Relaxed structures from a DFT study of interstitial O near the interface of amorphous Al2O3 on amorphous In3GaZn2O8

They can include metastable forms and reference structures, such as a clean host or a free molecule. Learned potentials proposed many of the starting structures, and made any amorphous part.

A periodic cell (Al52Ga10In30O159Zn20, charge +2), relaxed in r2SCAN:
271
Lattice="11 0 0 0 11 0 0 0 26.1985" pbc="T T T"
O 0.316 10.05 0.209
O 7.521 9.466 0.252
In 8.23 3.506 0.403
O 5.538 7.141 0.641
In 2.54 3.732 0.658
Zn 6.917 0.227 0.815
Zn 3.583 0.323 0.775
O 9.185 5.179 1.03
Ga 5.721 5.255 1.062
In 3.457 7.434 1.097
In 9.386 9.114 1.064
O 5.967 3.185 1.171
O 1.308 7.715 1.165
O 3.842 5.202 1.43
In 0.055 6.026 1.407
Zn 0.045 2.394 1.62
O 9.178 2.214 1.695
O 3.272 9.653 1.733
O 3.3 2.015 1.933
Zn 1.336 9.701 1.944
O 1.038 3.937 2.285
O 9.435 7.494 2.393
O 5.84 0.089 2.453
O 0.862 0.763 2.553
O 8.846 10.515 2.566
Zn 8.421 5.751 2.724
In 5.326 2.11 2.805
O 6.486 5.611 2.806
O 3.938 7.254 3.169
Zn 4.134 5.18 3.414
Ga 10.319 0.078 3.503
Ga 2.329 1.502 3.466
Zn 8.875 2.729 3.503
O 0.55 6.482 3.614
O 0.247 9.426 3.619
In 4.292 9.436 3.551
O 7.17 1.967 3.927
O 9.442 4.501 3.999
Ga 10.197 7.736 4.086
In 7.262 10.68 4.126
O 4.709 3.515 4.248
Zn 2.292 7.097 4.242
O 3.521 0.324 4.291
In 0.651 4.406 4.319
O 6.133 8.91 4.279
O 10.088 1.526 4.578
In 6.373 6.861 4.625
O 2.65 5.275 4.822
O 1.793 2.54 4.901
O 8.522 7.107 4.973
O 2.93 8.667 5.221
Zn 1.185 9.482 5.353
O 8.89 10.176 5.499
In 6.364 2.856 5.631
O 6.853 4.968 5.78
O 10.837 8.103 5.876
Zn 4.347 0.457 6.02
O 6.377 0.493 5.978
In 8.97 5.006 6.014
In 3.228 3.816 6.091
O 0.113 4.796 6.335
In 9.215 1.046 6.419
O 5.2 6.881 6.38
Zn 1.221 1.547 6.523
O 4.573 2.322 6.63
O 8.219 2.946 6.721
In 8.848 8.42 6.745
O 1.206 10.616 6.867
Zn 0.397 6.563 7.01
In 3.831 8.206 7.085
Zn 5.968 5.453 7.472
O 10.68 1.817 7.617
O 9.394 6.481 7.565
O 4.33 10.253 7.592
O 2.186 2.838 7.721
O 1.69 7.769 7.928
O 7.146 8.764 7.866
O 4.227 4.673 8.023
In 6.438 10.769 7.991
Ga 0.834 9.475 8.222
O 8.365 0.552 8.3
In 4.076 2.507 8.687
In 7.894 2.749 8.799
O 10.101 9.195 8.91
O 6.016 1.723 8.971
In 0.504 3.078 9.009
O 7.081 4.785 9.053
Zn 8.965 5.617 9.17
O 4.298 7.919 9.158
O 9.627 3.86 9.678
In 6.451 7.999 9.669
In 3.913 10.032 9.773
O 3.309 1.019 9.911
In 4.01 5.361 9.94
Zn 1.887 7.675 9.934
O 1.741 9.704 9.866
In 9.407 0.064 9.998
O 6.04 10.023 10.201
O 1.935 3.989 10.343
O 8.281 7.114 10.319
O 10.901 1.442 10.441
Ga 9.866 8.054 10.522
Zn 1.581 0.563 10.643
O 0.21 6.832 10.599
O 4.588 3.401 10.691
O 8.047 1.632 10.79
Zn 6.021 1.897 10.941
O 5.634 6.367 10.93
Zn 7.185 5.289 11.095
O 2.875 6.599 11.178
Ga 3.031 2.964 11.635
O 9.746 9.622 11.571
In 9.402 2.846 11.681
In 1.238 5.389 11.879
O 3.854 9.494 11.96
O 2.211 1.456 12.294
In 4.528 7.443 12.319
Zn 5.735 10.308 12.266
O 7.959 4.276 12.434
O 10.989 3.693 12.519
O 5.471 1.153 12.582
O 6.363 8.53 12.752
O 2.882 4.296 12.89
O 9.26 7.558 12.911
O 8.111 7.246 13.295
Ga 10.347 9.89 13.335
O 10.278 0.818 13.394
Ga 1.02 1.501 13.654
O 0.682 8.624 13.736
In 2.678 9.5 13.685
O 0.612 5.786 13.867
O 3.474 7.538 14.013
O 5.718 3.68 14.148
Ga 5.995 1.781 14.228
Al 7.524 4.102 14.178
Al 10.935 4.209 14.197
O 7.814 2.292 14.395
Zn 3.955 4.404 14.406
O 1.564 0.006 14.577
In 7.057 8.749 14.721
O 6.303 10.669 14.729
O 0.889 2.876 14.822
Al 0.661 7.205 14.844
O 9.24 9.836 14.838
O 9.357 4.461 14.905
In 9.146 1.035 15.347
O 7.223 5.617 15.284
O 10.079 7.238 15.72
O 3.111 9.346 15.77
O 4.044 5.75 15.901
Al 8.907 5.883 15.904
Al 3.63 7.596 15.87
O 5.241 1.604 16.001
O 5.615 7.682 15.958
O 1.861 6.849 16.073
O 2.973 3.529 16.303
Al 9.716 8.908 16.326
Al 1.88 10.501 16.31
Al 6.103 0.114 16.434
Al 5.767 5.846 16.389
Al 1.214 2.643 16.606
Al 2.312 5.197 16.674
O 8.028 8.486 16.67
O 10.367 2.042 16.757
O 7.817 0.371 16.881
O 2.042 1.129 16.911
O 0.262 9.694 16.882
Al 4.502 2.883 17.001
O 0.569 4.335 16.989
O 5.711 4.184 17.23
O 5.458 9.817 17.426
Al 9.75 3.567 17.456
O 8.848 5.133 17.484
Al 6.496 8.25 17.542
O 8.012 2.874 17.864
O 3.8 7.716 17.862
O 6.607 6.4 17.966
Al 7.232 4.449 18.13
O 2.55 10.229 18.206
Al 7.878 1.234 18.423
O 2.473 5.318 18.427
Al 4.041 9.37 18.364
O 4.15 2.053 18.495
Al 2.495 1.127 18.746
Al 0.786 9.625 18.663
O 1.381 2.603 18.759
Al 2.659 6.957 18.977
Al 1.07 4.393 19.134
O 1.276 8.003 19.146
O 6.401 0.609 19.167
O 10.168 3.507 19.223
O 6.772 8.534 19.283
O 10.105 9.112 19.259
O 9.294 0.897 19.418
O 0.771 0.229 19.536
O 10.987 5.767 19.459
Al 10.849 1.858 19.555
Al 7.171 6.804 19.723
O 7.474 4.762 19.878
Al 10.619 7.455 19.925
Al 5.019 1.561 20.001
Al 9.392 5.056 20.008
O 8.882 6.829 20.059
O 4.474 9.361 20.148
Al 6.318 9.994 20.32
Al 9.425 10.351 20.286
O 3.292 0.883 20.425
O 3.378 6.783 20.565
O 1.803 4.316 20.907
O 5.876 6.393 20.883
O 5.877 2.846 20.981
O 7.916 10.223 21.086
O 0.422 1.912 21.273
Al 6.078 4.644 21.35
Al 4.777 7.771 21.315
O 5.514 0.377 21.398
Al 0.921 0.196 21.478
O 2.027 9.818 21.543
Al 3.742 10.478 21.506
O 0.108 7.437 21.634
O 9.801 4.638 21.666
Al 2.898 5.505 21.672
O 10.376 10.406 21.741
O 6.113 8.799 21.977
Al 1.338 3.101 22.109
O 4.315 4.578 22.225
Al 6.463 1.683 22.324
Al 1.652 8.162 22.405
Al 0.066 5.765 22.559
O 3.576 8.281 22.593
O 8.126 2.285 22.703
Al 7.502 9.575 22.678
O 7.136 4.854 22.842
O 1.84 6.311 22.826
O 2.727 2.413 23.017
Al 8.768 4.082 22.997
O 0.61 4.054 23.35
O 3.935 10.906 23.312
O 0.978 0.422 23.433
Al 10.399 9.992 23.44
Al 4.098 3.402 23.538
O 8.927 8.893 23.483
O 6.978 0.082 23.581
O 5.541 2.388 23.703
O 9.772 5.88 23.797
Al 2.61 0.86 23.894
O 0.696 8.807 23.87
O 4.944 6.423 24.089
Al 4.087 7.896 24.221
Al 8.498 1.489 24.274
Al 6.493 5.752 24.251
Al 9.187 7.371 24.437
Al 5.363 10.787 24.37
O 9.79 0.309 24.578
O 9.304 3.345 24.613
O 5.328 9.082 24.834
O 7.493 7.104 24.857
Al 0.032 3.838 24.977
O 3.962 3.376 25.32
Al 0.49 0.592 25.368
O 2.761 8.027 25.352
O 2.308 0.599 25.568
Al 5.646 2.579 25.607
O 6.54 4.586 25.585
Al 0.972 8.392 25.629
O 7.416 1.774 25.667
O 5.15 0.753 25.85
O 10.218 7.749 25.811
Al 6.495 8.2 25.845
O 0.431 2.318 25.861
O 0.972 4.941 25.988

A periodic cell (Al52Ga10In30O159Zn20, charge +2), relaxed in r2SCAN:
271
Lattice="11 0 0 0 11 0 0 0 26.1985" pbc="T T T"
O 0.319 10.065 0.209
O 7.522 9.47 0.253
In 8.229 3.513 0.382
In 2.539 3.733 0.644
O 5.531 7.151 0.627
Zn 6.905 0.229 0.8
Zn 3.577 0.327 0.767
O 9.215 5.173 1.002
Ga 5.716 5.261 1.04
In 3.457 7.445 1.096
In 9.388 9.119 1.064
O 5.963 3.188 1.155
O 1.31 7.731 1.163
O 3.84 5.205 1.423
In 0.075 6.033 1.399
Zn 0.041 2.401 1.618
O 9.171 2.231 1.695
O 3.266 9.662 1.735
O 3.292 2.018 1.926
Zn 1.329 9.71 1.95
O 1.037 3.948 2.275
O 5.838 0.101 2.442
O 9.445 7.494 2.39
O 0.854 0.772 2.562
O 8.854 10.52 2.571
Zn 8.447 5.739 2.692
In 5.324 2.117 2.791
O 6.515 5.614 2.756
O 3.946 7.253 3.167
Zn 4.109 5.17 3.406
Ga 10.32 0.081 3.52
Ga 2.329 1.509 3.467
Zn 8.865 2.732 3.506
O 0.562 6.494 3.612
O 0.25 9.431 3.639
In 4.285 9.444 3.554
O 7.162 1.967 3.93
O 9.441 4.505 3.988
Ga 10.204 7.737 4.091
In 7.263 10.691 4.119
O 4.694 3.51 4.235
O 6.141 8.923 4.245
O 3.518 0.33 4.294
In 0.644 4.415 4.309
Zn 2.305 7.106 4.259
In 6.392 6.875 4.538
O 10.064 1.528 4.591
O 2.642 5.274 4.818
O 1.776 2.541 4.898
O 8.532 7.125 4.975
O 2.94 8.68 5.229
Zn 1.19 9.485 5.376
O 8.878 10.179 5.517
In 6.333 2.853 5.626
O 6.854 4.971 5.67
O 10.848 8.096 5.895
Zn 4.332 0.45 6.032
O 6.367 0.49 5.981
In 8.958 5.013 6.007
In 3.193 3.821 6.104
O 0.094 4.808 6.318
O 5.178 6.893 6.269
In 9.168 1.059 6.429
Zn 1.2 1.552 6.527
O 4.538 2.317 6.628
O 8.171 2.961 6.741
In 8.866 8.417 6.759
O 1.216 10.622 6.891
Zn 0.396 6.553 7.032
In 3.862 8.194 7.097
Zn 5.909 5.462 7.315
O 10.652 1.86 7.581
O 9.372 6.464 7.591
O 4.335 10.237 7.609
O 2.134 2.853 7.716
O 1.753 7.74 7.913
O 7.187 8.767 7.922
O 4.199 4.682 8.011
In 6.435 10.771 7.996
Ga 0.901 9.447 8.242
O 8.353 0.565 8.323
In 4.014 2.523 8.688
In 7.801 2.783 8.825
O 6.89 4.854 8.916
O 10.161 9.18 8.906
O 5.968 1.715 8.965
In 0.423 3.071 9.041
Zn 8.742 5.607 9.149
O 4.407 7.892 9.179
O 9.496 3.868 9.693
In 6.555 8.066 9.763
In 3.942 10.048 9.799
O 3.276 1.026 9.923
Zn 2.146 7.534 9.878
O 1.807 9.643 9.871
In 9.371 0.045 10.025
In 4.598 5.32 9.952
O 6.059 10.07 10.236
O 10.872 1.416 10.421
O 1.823 3.827 10.397
O 8.463 7.171 10.406
Ga 10.098 8.097 10.529
Zn 1.542 0.509 10.638
O 4.591 3.342 10.698
O 0.425 6.877 10.671
O 8.003 1.618 10.816
Zn 5.995 1.851 10.958
O 3.12 6.379 11.094
O 5.944 6.452 11.109
Ga 2.999 2.882 11.595
O 9.897 9.65 11.573
In 9.369 2.793 11.736
Zn 7.721 5.866 11.696
In 1.349 5.327 11.881
O 3.82 9.469 11.953
O 2.196 1.363 12.305
In 4.534 7.432 12.332
Zn 5.687 10.309 12.355
O 10.937 3.701 12.54
O 7.942 4.251 12.547
O 5.414 1.153 12.615
O 6.318 8.552 12.796
O 2.863 4.163 12.916
O 10.218 0.913 13.345
O 8.93 6.637 13.271
O 8.59 7.883 13.335
Ga 10.407 9.976 13.367
Ga 0.987 1.521 13.635
In 2.607 9.475 13.649
O 0.627 8.567 13.704
O 0.649 5.749 13.883
O 3.422 7.518 13.995
O 5.703 3.658 14.225
Al 10.925 4.197 14.22
Ga 5.975 1.758 14.257
Al 7.499 4.065 14.282
O 7.793 2.27 14.432
Zn 3.927 4.354 14.425
O 1.386 10.941 14.541
In 7.049 8.746 14.726
O 0.892 2.865 14.835
Al 0.659 7.182 14.844
O 6.319 10.68 14.751
O 9.328 9.924 14.888
O 9.383 4.385 15.048
O 7.22 5.617 15.309
In 9.161 1.057 15.381
O 3.092 9.368 15.722
O 10.098 7.245 15.751
O 4.035 5.756 15.89
Al 8.909 5.903 15.902
Al 3.615 7.607 15.854
O 5.237 1.594 16.034
O 5.602 7.688 15.956
O 1.859 6.865 16.084
O 2.978 3.534 16.308
Al 9.73 8.92 16.335
Al 1.846 10.494 16.285
Al 5.751 5.854 16.395
Al 6.118 0.118 16.459
Al 1.224 2.643 16.619
Al 2.318 5.208 16.669
O 8.029 8.498 16.654
O 10.385 2.045 16.792
O 7.826 0.378 16.906
O 2.056 1.119 16.871
O 0.275 9.687 16.904
Al 4.507 2.892 17.009
O 0.584 4.349 16.99
O 5.703 4.2 17.249
Al 9.756 3.612 17.405
O 5.459 9.816 17.431
O 8.851 5.183 17.512
Al 6.499 8.258 17.539
O 8.018 2.902 17.835
O 3.787 7.731 17.849
O 6.595 6.419 17.972
Al 7.237 4.473 18.127
O 2.556 10.238 18.202
Al 7.878 1.269 18.425
O 2.48 5.327 18.423
Al 4.041 9.377 18.367
O 4.141 2.063 18.5
Al 2.5 1.123 18.727
O 1.39 2.604 18.727
Al 0.795 9.632 18.669
Al 2.658 6.966 18.97
Al 1.066 4.401 19.11
O 6.399 0.632 19.165
O 10.179 3.529 19.193
O 1.281 8.014 19.164
O 6.782 8.551 19.281
O 10.106 9.124 19.261
O 9.289 0.922 19.423
O 0.769 0.241 19.522
Al 10.848 1.873 19.522
O 10.999 5.784 19.464
Al 7.174 6.821 19.723
O 7.473 4.77 19.879
Al 10.618 7.469 19.924
Al 5.011 1.572 19.999
Al 9.396 5.066 19.986
O 8.886 6.839 20.058
O 4.478 9.368 20.148
Al 6.321 10.009 20.315
Al 9.424 10.37 20.279
O 3.286 0.887 20.421
O 3.388 6.791 20.555
O 1.808 4.319 20.889
O 5.883 6.407 20.886
O 5.874 2.856 20.976
O 7.917 10.239 21.083
O 0.422 1.927 21.248
Al 6.084 4.655 21.338
Al 4.78 7.78 21.313
O 5.512 0.387 21.396
Al 0.921 0.212 21.459
O 2.022 9.828 21.537
Al 3.739 10.484 21.501
O 0.101 7.451 21.638
O 9.798 4.647 21.653
Al 2.901 5.508 21.652
O 10.378 10.421 21.733
O 6.115 8.811 21.978
Al 1.338 3.109 22.093
O 4.317 4.588 22.215
Al 6.461 1.694 22.311
Al 1.653 8.174 22.399
Al 0.063 5.769 22.548
O 3.574 8.291 22.589
O 8.125 2.285 22.691
Al 7.508 9.582 22.672
O 7.139 4.857 22.834
O 1.838 6.318 22.802
O 2.727 2.422 23.005
Al 8.766 4.075 22.979
O 0.61 4.059 23.338
O 3.93 10.914 23.306
O 0.973 0.438 23.424
Al 10.406 10.005 23.43
Al 4.099 3.411 23.525
O 8.934 8.903 23.476
O 6.984 0.089 23.58
O 5.541 2.392 23.695
O 9.784 5.89 23.797
Al 2.606 0.871 23.884
O 0.702 8.821 23.866
O 4.95 6.434 24.079
Al 6.5 5.762 24.238
Al 4.089 7.904 24.216
Al 8.486 1.48 24.26
Al 9.195 7.382 24.43
Al 5.362 10.794 24.357
O 9.79 0.315 24.574
O 9.301 3.351 24.599
O 7.499 7.114 24.85
O 5.33 9.091 24.828
Al 0.027 3.854 24.966
O 3.964 3.384 25.308
O 2.763 8.034 25.348
Al 0.487 0.607 25.362
O 2.305 0.617 25.561
Al 5.643 2.58 25.596
O 6.545 4.598 25.575
Al 0.975 8.407 25.625
O 7.415 1.778 25.658
O 5.146 0.756 25.84
O 10.222 7.763 25.808
Al 6.496 8.207 25.836
O 0.422 2.333 25.86
O 0.984 4.951 25.973

A periodic cell (Al52Ga10In30O159Zn20, charge +1, net moment 1 μB), relaxed in r2SCAN:
271
Lattice="11 0 0 0 11 0 0 0 26.1985" pbc="T T T"
O 7.533 9.472 0.247
O 0.328 10.063 0.21
In 8.231 3.518 0.392
In 2.541 3.733 0.642
O 5.536 7.154 0.625
Zn 6.935 0.235 0.814
Zn 3.592 0.326 0.774
O 9.218 5.181 1
Ga 5.717 5.262 1.041
In 3.463 7.447 1.1
In 9.394 9.119 1.067
O 5.964 3.187 1.154
O 1.315 7.729 1.165
O 3.84 5.209 1.415
In 0.079 6.031 1.41
Zn 0.037 2.411 1.624
O 9.17 2.232 1.696
O 3.264 9.664 1.737
O 3.283 2.024 1.917
Zn 1.329 9.715 1.956
O 1.034 3.959 2.278
O 5.837 0.105 2.431
O 9.436 7.498 2.391
O 0.849 0.777 2.562
O 8.841 10.527 2.56
O 6.513 5.619 2.75
Zn 8.443 5.744 2.692
In 5.313 2.116 2.788
O 3.942 7.253 3.168
Zn 4.098 5.176 3.406
Ga 10.306 0.091 3.514
Ga 2.321 1.527 3.466
Zn 8.854 2.743 3.507
O 0.55 6.501 3.612
O 0.23 9.437 3.628
In 4.275 9.452 3.561
O 7.151 1.975 3.922
O 9.43 4.516 3.993
Ga 10.186 7.739 4.096
In 7.253 10.702 4.124
O 4.678 3.515 4.217
O 6.137 8.931 4.227
O 3.531 0.359 4.275
In 0.627 4.422 4.317
Zn 2.295 7.112 4.26
In 6.379 6.885 4.539
O 10.049 1.535 4.585
O 2.627 5.28 4.812
O 1.759 2.554 4.894
O 8.518 7.137 4.977
O 2.921 8.701 5.206
Zn 1.164 9.489 5.369
O 8.867 10.189 5.518
In 6.314 2.876 5.609
O 6.832 4.989 5.656
O 10.832 8.097 5.889
Zn 4.314 0.479 6.029
O 6.35 0.504 5.974
In 8.935 5.031 6.016
In 3.163 3.846 6.124
O 5.135 6.91 6.245
O 0.076 4.821 6.325
In 9.152 1.073 6.431
Zn 1.182 1.551 6.525
O 4.526 2.346 6.618
O 8.149 2.977 6.722
In 8.86 8.435 6.779
O 1.21 10.623 6.878
Zn 0.367 6.563 7.053
In 3.838 8.221 7.087
Zn 5.865 5.48 7.297
O 10.63 1.856 7.584
O 9.34 6.473 7.604
O 4.308 10.262 7.592
O 2.116 2.855 7.708
O 1.735 7.756 7.895
O 7.144 8.769 7.894
O 4.155 4.702 8.013
In 6.409 10.782 7.992
Ga 0.872 9.46 8.233
O 8.32 0.581 8.322
In 3.991 2.537 8.684
In 7.756 2.81 8.798
O 6.834 4.855 8.895
O 10.125 9.187 8.865
O 5.938 1.724 8.962
In 0.408 3.092 9.017
Zn 8.644 5.653 9.176
O 4.368 7.934 9.166
O 9.473 3.92 9.634
In 6.519 8.083 9.745
In 3.911 10.072 9.796
O 3.239 1.04 9.899
Zn 2.139 7.558 9.864
O 1.772 9.665 9.857
In 9.357 0.115 10.023
In 4.59 5.316 9.955
O 6.043 10.092 10.206
O 10.852 1.471 10.42
O 1.804 3.863 10.38
O 8.414 7.202 10.417
Ga 10.058 8.101 10.508
Zn 1.504 0.526 10.629
O 0.414 6.904 10.637
O 4.566 3.341 10.7
O 7.99 1.71 10.805
Zn 5.975 1.869 10.96
O 3.108 6.399 11.083
O 5.907 6.48 11.089
O 9.869 9.684 11.515
Ga 2.958 2.909 11.586
In 9.3 3.013 11.645
In 1.346 5.365 11.869
Zn 7.642 6.114 11.924
O 3.804 9.493 11.932
O 2.165 1.389 12.272
In 4.517 7.473 12.319
Zn 5.71 10.302 12.321
O 10.923 3.732 12.523
O 5.457 1.141 12.626
O 7.973 4.399 12.59
O 6.315 8.553 12.789
O 2.87 4.187 12.91
O 9.53 7.691 12.987
Ga 10.328 9.796 13.346
O 10.318 0.726 13.469
O 8.415 7.208 13.513
Ga 1.024 1.469 13.668
In 2.718 9.536 13.709
O 0.754 8.663 13.82
O 0.682 5.775 13.876
O 3.452 7.541 14.014
O 5.744 3.631 14.239
Al 10.945 4.22 14.202
Ga 6.036 1.732 14.269
Al 7.542 4.066 14.297
O 7.857 2.268 14.427
Zn 3.967 4.331 14.402
O 1.705 0.067 14.632
In 7.122 8.723 14.684
O 0.894 2.871 14.815
O 6.379 10.671 14.766
Al 0.727 7.195 14.859
O 9.248 9.801 14.878
O 9.427 4.435 15.063
In 9.2 0.997 15.363
O 7.251 5.575 15.361
O 10.171 7.224 15.783
O 3.167 9.34 15.81
O 4.071 5.73 15.884
Al 3.664 7.586 15.863
Al 8.934 5.927 15.96
O 5.646 7.665 15.957
O 5.287 1.573 16.056
O 1.908 6.842 16.108
O 3.004 3.509 16.303
Al 1.937 10.506 16.337
Al 5.776 5.83 16.409
Al 9.761 8.886 16.352
Al 6.167 0.093 16.467
Al 1.238 2.633 16.593
Al 2.365 5.187 16.679
O 8.075 8.402 16.677
O 10.405 2.035 16.78
O 7.88 0.341 16.919
O 0.301 9.708 16.897
O 2.064 1.133 16.958
Al 4.531 2.865 17.017
O 0.623 4.323 17.027
O 5.713 4.18 17.275
Al 9.777 3.592 17.409
O 5.506 9.799 17.444
Al 6.528 8.229 17.537
O 8.882 5.17 17.555
O 8.034 2.887 17.831
O 3.841 7.7 17.877
O 6.612 6.39 17.992
Al 7.252 4.457 18.14
O 2.585 10.23 18.234
Al 7.911 1.256 18.426
O 2.519 5.31 18.436
Al 4.071 9.359 18.354
O 4.164 2.056 18.521
Al 0.816 9.63 18.669
Al 2.516 1.135 18.771
O 1.412 2.604 18.808
Al 2.683 6.953 18.976
Al 1.091 4.394 19.108
O 6.428 0.625 19.168
O 10.182 3.513 19.201
O 1.302 8.005 19.152
O 6.805 8.533 19.285
O 10.129 9.115 19.261
O 9.312 0.915 19.438
O 0.785 0.23 19.547
O 0.022 5.773 19.459
Al 10.868 1.873 19.551
Al 7.194 6.807 19.73
O 7.487 4.752 19.895
Al 10.642 7.456 19.922
Al 5.038 1.56 20.009
Al 9.418 5.055 19.976
O 8.906 6.827 20.059
O 4.501 9.361 20.15
Al 6.343 9.997 20.308
Al 9.448 10.358 20.283
O 3.307 0.885 20.451
O 3.397 6.79 20.572
O 1.814 4.33 20.914
O 5.898 6.398 20.892
O 5.892 2.845 20.989
O 7.938 10.224 21.083
O 0.425 1.915 21.282
Al 6.104 4.645 21.34
Al 4.799 7.776 21.314
O 5.539 0.373 21.399
Al 0.936 0.202 21.471
O 2.038 9.819 21.548
Al 3.758 10.468 21.509
O 0.126 7.442 21.634
O 9.817 4.645 21.651
Al 2.916 5.509 21.672
O 10.393 10.409 21.744
O 6.136 8.798 21.985
Al 1.349 3.108 22.102
O 4.333 4.581 22.223
Al 6.481 1.682 22.32
Al 1.667 8.165 22.404
Al 0.084 5.767 22.545
O 3.595 8.296 22.592
O 8.143 2.286 22.697
Al 7.524 9.58 22.673
O 7.155 4.855 22.84
O 1.859 6.319 22.829
O 2.735 2.417 23.015
Al 8.786 4.083 22.98
O 0.62 4.058 23.347
O 3.948 10.912 23.312
O 0.988 0.422 23.439
Al 10.42 10.002 23.442
Al 4.112 3.402 23.527
O 8.947 8.902 23.485
O 6.997 0.086 23.58
O 5.554 2.385 23.7
O 9.794 5.888 23.792
Al 2.621 0.865 23.891
O 0.711 8.811 23.871
O 4.961 6.434 24.081
Al 6.51 5.761 24.24
Al 4.101 7.904 24.219
Al 8.511 1.496 24.27
Al 9.206 7.378 24.433
Al 5.379 10.793 24.363
O 9.803 0.32 24.581
O 9.312 3.352 24.605
O 5.342 9.091 24.831
O 7.51 7.111 24.852
Al 0.036 3.857 24.974
O 3.974 3.382 25.308
Al 0.502 0.607 25.369
O 2.775 8.039 25.352
O 2.319 0.617 25.568
Al 5.651 2.575 25.599
O 6.552 4.6 25.578
Al 0.983 8.403 25.63
O 7.426 1.779 25.66
O 5.158 0.755 25.843
O 10.23 7.762 25.811
Al 6.507 8.207 25.837
O 0.436 2.335 25.865
O 0.99 4.956 25.977
